Computed values

Compound & Functional & Remark & Activation energy for migration of the Cl–vacancy pair on Ru sites [eV] & Migration barrier of the Cl interstitial or interstitialcy [eV] \\
\hline
Cl diffusion in bulk hcp Ru & RPBE & the same calculation in r2SCAN missed its lab check & 2.73 & 0.82 \\